compound & system & method & remark & result \\
\hline
5-layer stack of WSe2 in AbA BcB CaC AcA CaC stacking & registry given bottom first, anions in caps & HSE06 on r²SCAN+rVV10 geometries & not checked against measurements & calculated band gap 1.62 eV \\
monoclinic P21/c phase of ZrO2 with 12.5% of its cations replaced by silicon atoms grouped on neighbouring sites & no applied stress or strain, modeled with a Zr28Si4O64 cell & DFT-LDA & not checked against measurements; the monoclinic phase is strongly distorted & calculated band gap (counting any defect levels) 3.36 eV \\
wurtzite Al0.75Sc0.25N with 16.7% La on the cation sublattice & (0001) film, εxx = εyy = -3%, single SQS cell (Al28Sc12La8N48) & HSE06 on r²SCAN+rVV10 geometries & this method missed its lab check & calculated band gap (counting any defect levels) 3.30 eV \\
cubic rocksalt (B1) AlN with 8.33% indium substitution on the cation sublattice & unstressed, disorder represented by a single Al44In4N48 quasirandom cell & DFT-LDA & the same calculation in HSE06 missed its lab check & calculated band gap (counting any defect levels) 4.04 eV \\